Simulation summary

1. unpassivated silicon (100) in the p(2×2) tilted-dimer structure, P atom (bonded to 3 Cl, and to Si of the surface) of intact adsorbed PCl3, 0.85 nm⁻² coverage: PBEsol ΔSCF on r2SCAN+rVV10 geometries (remark: not checked against measurements; at best metastable, as a reacted form is lower; less sure, as electrons probably drifted into a level that the hole pulls down) P 2p3/2 binding energy shift relative to P bonded to 3 Cl in gas-phase PCl3 -1.93 eV
2. SiO2(101) (α-cristobalite, single SiOH: 4.9 nm⁻²), P atom (in F4P; bonded to 4 F, and to O of the surface) of reacted PF5 (split into F4HOP (with OH from the slab, with no bond to the surface) and F (on Si)), 0.61 nm⁻² coverage: PBEsol ΔSCF on r2SCAN+rVV10 geometries (remark: not checked against measurements; other products may be lower) P 2p3/2 binding energy shift relative to P bonded to 5 F in gas-phase PF5 -1.97 eV